{"compound": "tetragonal Ca1 La2 Pt2", "space_group": "P4/mbm", "method": "r²SCAN", "formation energy from the elements [eV/atom]": -1.02}
{"compound": "monoclinic Br7 Cs1 Pb2 Rb2", "space_group": "C2/m", "method": "r2SCAN+rVV10", "formation energy from the elements [eV/atom]": -1.51}